DFT results

compound, space group, system, functional, result
AsBaPPd2, I4/mmm, -, r²SCAN, Drude plasma frequency 4.28 eV; Fermi-surface rms average of v_F 6.54 ×10⁵ m/s; λ × ρ_0 18.5 ×10⁻¹⁶ Ω m²; lowest Drude plasma frequency 2.58 eV; highest plasma frequency ω_p in any direction 4.91 eV; ρλ along the most favorable axis 14.2 ×10⁻¹⁶ Ω m²
CuS5ScSn2, Cmc21, -, r²SCAN, C11 129 GPa; C12 27.5 GPa; C13 34.5 GPa; C22 81.4 GPa; C23 31.0 GPa; C33 77.5 GPa
B2MgRh3, P6/mmm, -, r²SCAN, bulk modulus 218 GPa
Sc8P3Te4S, R-3m, -, r²SCAN, interband part of Im ε(ω) at a photon energy of 0.5 eV 27; interband part of Im ε(ω) at a photon energy of 0.75 eV 9.1; interband part of Im ε(ω) at a photon energy of 1 eV 3.8; interband part of Im ε(ω) at a photon energy of 1.25 eV 4.8; interband part of Im ε(ω) at a photon energy of 1.5 eV 6.9; interband part of Im ε(ω) at a photon energy of 2 eV 10
GeI3Rb, Pnma, -, HSE, theoretical smallest direct gap 2.85 eV; theoretical energy gap including spin-orbit interaction 2.60 eV; theoretical E_g^dir (with SOC) 2.69 eV
InPRb2, Amm2, -, r2SCAN+rVV10, energy offset between the first and second valence bands 0.79 eV
BBaIr2Zn2, P4/mmm, -, r²SCAN, interband part of Im ε(ω) at a photon energy of 3 eV 14; interband part of Im ε(ω) at a photon energy of 5 eV 6.7
Ba3Ti4Ta4O21, C2/c, -, r²SCAN, bulk modulus 152 GPa
Cs3NdCl6, Pbcm, -, r2SCAN+rVV10, ΔH_f -2.54 eV atom⁻¹
Mg3Pt2Zn2, C2/m, -, r²SCAN, average Bader charge of Mg 1.57 e; average Bader charge of Pt -2.27 e; average Bader charge of Zn -0.08 e
BrGeLaZn, R-3m, -, r2SCAN+rVV10, electron eff. mass (ab plane) 0.56 m₀; conduction-band effective mass along c 0.72 m₀
ScZnZr2, P4mm, -, r²SCAN, bulk modulus −V(∂P/∂V) 80.0 GPa
La5Ir2Ge, I4/mcm, -, r²SCAN, mean imaginary part of the interband dielectric function from 800 to 2500 nm 42
Zn2BeCl6, C2/c, -, r2SCAN+rVV10, CBM effective mass 0.52 m₀
Ba2RhAu3In4, P-4m2, -, r²SCAN, Drude plasma frequency 4.17 eV; Fermi-surface rms average of v_F 5.70 ×10⁵ m/s; λ × ρ_0 16.7 ×10⁻¹⁶ Ω m²; lowest Drude plasma frequency 2.80 eV; highest plasma frequency ω_p in any direction 4.71 eV; ρλ along the most favorable axis 12.9 ×10⁻¹⁶ Ω m²
Ga2MnTi6, P-62m, -, r²SCAN, average Bader charge of Ti 0.94 e; average Bader charge of Mn -2.23 e; average Bader charge of Ga -1.69 e
Br6HPdRb, P-1, -, r2SCAN+rVV10, electron DOS effective mass 1.6 m₀; N_c at 300 K 4.9e+19 per cm³; energy separation to the next conduction band 0.35 eV; hole effective mass m_h* 1.7 m₀; hole DOS mass m_dh 4.5 m₀; 300 K effective density of valence-band states N_V 2.4e+20 per cm³
B2O6PdSn, P-1, 119Sn Mössbauer spectrum, r²SCAN, Sn isomer shift δ (vs. CaSnO3 or SnO2) 0.06 mm/s; ΔE_Q(Sn) 1.40 mm/s; principal component of the electric field gradient at the tin site -16.7 ×10²¹ V/m²; η_Q(Sn) 0.27
F12Na3Zn4, Im-3, -, r²SCAN, volume-normalized absorption cross section of a small nanosphere in water (400–700 nm) 3.8 μm²/μm³; volume-normalized absorption cross section of a small nanosphere in water (700–1350 nm) 5.9 μm²/μm³
C16H12Cl2O2, P-1, -, r2SCAN+rVV10, energy offset between the first and second valence bands 0.00 eV
Au3FrRb2Sb2, R-3m, 121Sb Mössbauer spectrum, r2SCAN+rVV10, isomer shift at Sb nuclei (InSb standard) 0.84 mm/s; e²qQ for Sb -0.16 mm/s; principal component of the electric field gradient at the antimony site 0.37 ×10²¹ V/m²; η_Q(Sb) 0.00
Bi2CoO7S, Pbcm, -, r2SCAN+U+rVV10, average Bader volume of Bi 19.4 Å^3; average Bader volume of Co 10.3 Å^3; average Bader volume of S 3.5 Å^3; average Bader volume of O 13.8 Å^3
B2Se6Sr3, C2/c, -, r2SCAN+rVV10, conduction-band effective mass 2° off the bc-plane normal 1.1 m₀; conduction-band effective mass along b 1.7 m₀; electron effective mass along a direction 2° from [001] 6.7 m₀
Lu4O4Se3, Amm2, -, r²SCAN, m_e* along a 0.070 m₀; conduction-band effective mass along b 1.7 m₀; conduction-band effective mass along c 6.3 m₀